AsSeCl (P3m1) by DFT-LDA => softest optical mode frequency at q = 0 (negative if unstable) 120.1 cm-1
InCu4La (F-43m), biaxial ε∥ = +1%, (001) plane by PET-OMat-S (machine-learned potential) (remark: without LO-TO splitting) => highest Γ-point phonon frequency 209 cm-1
monoclinic Cu2GeS3, +1.5% equibiaxial strain in (001), other strain components zero by PET-OMat-S (machine-learned potential) => strain energy Es 4.495 meV atom⁻¹, avg. in-plane stress (+ = tension) 2.472 GPa
Pt4LaCa (F-43m) by r2SCAN meta-GGA => ρ(300 K) 33.1 μΩ-cm
HgLaScCd (F-43m) by PET-OMat-S (machine-learned potential) => heat of formation -0.33 eV/atom
ordered RbMg0.5Cd0.5F3 (Fm-3m) by GGA-PBEsol => B0 67 GPa
PdLi2F3Cl (Amm2) by WC => heat of formation -1.84 eV/atom
Co4AgTa (F-43m) by PET-OMat-S (machine-learned potential) => arithmetic mean of the Voigt and Reuss shear moduli 73.53 GPa, Young's modulus (Voigt–Reuss–Hill average) 194.0 GPa, C11 263.8 GPa, C12 136.0 GPa, C44 80.78 GPa, Voigt-Reuss-Hill Poisson ratio ν_VRH 0.319